## In-Ga-Zn oxide (amorphous, 2:1:2 metal atomic ratio), Zn atom (neighbours O at 1.91, 1.97 and 1.99 Å; H at 1.79 Å; nearest metal In at 2.94 Å; 1.79 Å from the defect) at an O vacancy holding two H (charge +1; as two H on metals; the missing O was bonded to 3 In and 1 Zn; nearest metals In at 2.0 Å, Zn at 2.1 Å, In at 2.3 Å, In at 2.5 Å and Zn at 3.6 Å)
LAK on r²SCAN geometries results
remark: a learned potential made the glass; the structure isn't a minimum in HSE06; this form is never the stable one in HSE06
net s spin on the atom (in its PAW sphere): 0.000 electrons
net p spin on the atom (in its PAW sphere): 0.005 electrons
net d spin on the atom (in its PAW sphere): 0.007 electrons